(0001)-oriented α-Al$_{2}$O$_{3}$ with a hydroxylated surface, 15.3 bridge-bonded OH per nm², reaction O-Co(C5H5)* + H2O → O-Co(OH)* + CpH (co-reactant's ligand exchange; following O-H* + CoCp2 → O-Co(C5H5)* + CpH; the grafted Co is bonded to one O and two OH of the surface), 1.37 nm² cell by HSE06-D3(BJ)//r2SCAN+rVV10 (remark: r2SCAN+rVV10 missed its lab check on barriers; a higher saddle may lie on the way; the reference surface isn't in its lowest form; the reference surface relaxed to a lower form; the surface rearranged as it relaxed) -> activation barrier (from the adsorbed state) 1.24 eV, transition-state energy (relative to the separated reactants) 0.59 eV, reverse barrier (from the adsorbed products) 0.16 eV, overall barrier (largest rise from any state to a later one, desorption included) 1.51 eV
m-HfO$_{2}$, (Zr$_{Hf}$–Cu$_{i}$) defect complex, charge +2, spin 1/2, about C1 symmetry, nucleus: Cu with 4 O at 1.90 to 1.91 Å and 2 Hf at 2.55 Å, part of the defect and with the most spin by r2SCAN on HSE06 geometries -> net spin on the atom (in its Voronoi cell) 0.568 electrons
free-standing defect-free H-phase WSe$_{2}$ monolayer with one Ti adatom, at 4% biaxial tensile strain by r2SCAN+rVV10 (remark: not checked against measurements; may not be converged; assumes that the spin changes freely; at its deepest site the atom has taken the place of one W, which it pushed off) -> barrier to pass through the sheet from its deepest site 2.29 eV
fluorinated wurtzite ZnO(10$\bar{1}$0) with 11.9 F per nm², Cl atom (bonded to Hf; Cl-Hf 2.33 Å) of intact adsorbed HfCl4, coverage 0.75 per nm² by r2SCAN+rVV10 (remark: the surface is metastable, as it has a lower form; at best metastable, as a reacted form is lower; a bond of the surface opens) -> height above the adsorbate-free surface's top heavy atom 2.6 Å
aqueous cleavage of the Si-H bond of Si(OH)3-H by F⁻ with NH4⁺, 3 further explicit waters, etchant at 1 mol/L, its parts already together, associative path by r2SCAN-D4/SMD//B3LYP-D4 (remark: this method missed its lab check) -> Gibbs energy barrier at 25 °C (largest rise from the reactants or any minimum reached first) 55.7 kJ/mol, log10 of the Eyring rate per bond in s⁻¹ (25 °C, 1 mol/L of preassociated etchant) 3.0
hydrolytic cleavage of the tungsten–oxygen bond of the WO$_{3}$ model compound WO$_{2}$(OH)-OWO$_{2}$OH facilitated by aqueous NH$_{3}$, 3 further explicit waters, etchant at 1 mol/L, hydrolysis by PBE0-D3(BJ)/SMD//B3LYP-D4 (remark: this method missed its lab check; the change with temperature is unreliable; the vibrations don't confirm a saddle; the metal has fewer neighbors than in many solids, so may react far more easily than its film; the metal may hold too few waters; ωB97M-V's barriers on metals are below measured ones; forms with a further bridge, which can be much lower, were left out) -> log10 of the Eyring rate per bond in s⁻¹ (80 °C, 1 mol/L of etchant) 5.4
(101) surface of α-cristobalite SiO$_{2}$ with 4.9 Q³ silanols/nm², band of the O-H stretch of hydrogen-bonded OH bonded to Si (one mode per cell) at the reacting site after the step O-HfCl3* + iPrOH → O-HfCl2(OiPr)* + HCl (earlier: HfCl4 binds at O-H and loses Cl as HCl), 1.6 nm² cell by r2SCAN+rVV10 (remark: not checked against measurements; the product may have lower forms) -> infrared intensity (per cell, field normal to the surface) 130 km/mol
a-Ga-Zn-O (cation ratio Ga:Zn = 2:1), O atom (bonded to 3 Ga; 3.97 Å from the defect) at an O vacancy (charge 0; the missing O was bonded to 2 Ga and 2 Zn; nearest metals Zn at 1.6 Å, Zn at 1.6 Å, Ga at 1.9 Å, Ga at 2.5 Å and Ga at 3.5 Å) by r2SCAN (remark: not checked against measurements; a learned potential made the glass; with the core hole its sign may differ) -> initial-state O 1s binding-energy shift (relative to its element's mean in the defect-free film) 0.60 eV, initial-state O 1s binding-energy shift (relative to the same atom without the defect) -0.07 eV